Q: What does DFT-PBEsol give for K2BaTa2O7 in I4/mmm?
A: The atomic volume is 14.6 Å^3/atom.